Q: What does r2SCAN meta-GGA give for Ag<sub>24</sub>Sb<sub>7</sub>SiS<sub>32</sub>(11-1) surface (Cm)?
A: The surface energy per unit area is 0.30 J/m^2.

Task: estimate the r²SCAN+D4 result for Bi<sub>2</sub>TeSe<sub>6</sub>(20-1) surface (C2/m).
Answer: surface energy per unit area 0.17 J/m^2